monoclinic AlAuGeSe₄ [C2, No. 5] | HSE06 | volume 25.0 Å³ per atom
monoclinic ordered Bi₂Mo₀.₅W₀.₅O₆ [Cm, No. 8] | r2SCAN | volume 13.8 Å³ per atom
tetragonal ordered Ba₀.₅Sr₀.₅PtAl₆ [I4/mmm, No. 139] | r2SCAN | volume 20.3 Å³ per atom
tetragonal IrNdP [I4₁md, No. 109] | N12 | volume 19.1 Å³ per atom
AuSnAs [P3m1] | r2SCAN | volume 21.7 Å³ per atom
monoclinic Au₅Ag₃Ca₂P₄ [Pm, No. 6] | PET-MAD-S 1.6 (machine-learned potential) | volume 19.1 Å³ per atom
monoclinic Bi₂AgF₈ [C2/m, No. 12] | SevenNet-0 (machine-learned potential) | volume 14.6 Å³ per atom
Fe4Pt5 [I4/mmm] | EAM (force field) | volume 13.0 Å³ per atom